| Compound | Space group | System | Functional | Calculated band gap Eg [eV] | experiment |
|---|---|---|---|---|---|
| indium(III) phosphide | - | (110) surface, 4.2 Å thick layer | HSE06@PBE | 2.46 | bulk InP (sphalerite, F-43m): band gap 1.35 eV (at Γ) |
| Bi₃ScO₄S₂ | Amm2, no. 38 | - | DFT (PBEsol) | 1.52 | - |
| InGa2Sb3 | I-4m2 | (100) surface, 8.9 Å film | PBEsol+D3(BJ) | 0.57 | - |
| Zn₄SO₃ | P4̄3m, no. 215 | - | DFT (PBE) | 0.42 | - |